Simulation summary

Calculations on CaZn3 (space group Cmcm) with r²SCAN yield an average atomic basin volume of calcium from Bader analysis of 14.0 Å3 and an average atomic basin volume of zinc from Bader analysis of 20.3 Å3. Calculations on CaIn4Ir (space group Pmma) with r²SCAN yield an average atomic basin volume of calcium from Bader analysis of 15.3 Å3, an average atomic basin volume of iridium from Bader analysis of 24.9 Å3 and an average atomic basin volume of indium from Bader analysis of 24.7 Å3. With r²SCAN, we obtain for C3In3Nb4Ti2 (space group C2/c) an average atomic basin volume of titanium from Bader analysis of 10.2 Å3, an average atomic basin volume of niobium from Bader analysis of 14.5 Å3, an average atomic basin volume of indium from Bader analysis of 23.8 Å3 and an average atomic basin volume of carbon from Bader analysis of 12.1 Å3. Calculations on Ba3Zn2In3 (space group Cmcm) with r²SCAN yield an average atomic basin volume of barium from Bader analysis of 31.2 Å3, an average atomic basin volume of zinc from Bader analysis of 25.9 Å3 and an average atomic basin volume of indium from Bader analysis of 37.2 Å3. With r²SCAN, we obtain for Sr2CuRhO6 (space group I4/m) an average atomic basin volume of strontium from Bader analysis of 15.3 Å3, an average atomic basin volume of copper from Bader analysis of 7.9 Å3, an average atomic basin volume of rhodium from Bader analysis of 9.7 Å3 and an average atomic basin volume of oxygen from Bader analysis of 11.9 Å3. With r²SCAN, we obtain for MgSn4Ti (space group I4/mcm) an average atomic basin volume of magnesium from Bader analysis of 7.0 Å3, an average atomic basin volume of titanium from Bader analysis of 13.3 Å3 and an average atomic basin volume of tin from Bader analysis of 30.8 Å3. With r²SCAN, we obtain for As5CoTi10 (space group I422) an average atomic basin volume of titanium from Bader analysis of 11.6 Å3, an average atomic basin volume of cobalt from Bader analysis of 17.5 Å3 and an average atomic basin volume of arsenic from Bader analysis of 22.5 Å3. Calculations on C13H14F3NO3 (space group P21) with r²SCAN+rVV10 yield an average atomic basin volume of carbon from Bader analysis of 8.7 Å3, an average atomic basin volume of hydrogen from Bader analysis of 6.1 Å3, an average atomic basin volume of oxygen from Bader analysis of 16.9 Å3, an average atomic basin volume of nitrogen from Bader analysis of 12.4 Å3 and an average atomic basin volume of fluorine from Bader analysis of 14.8 Å3.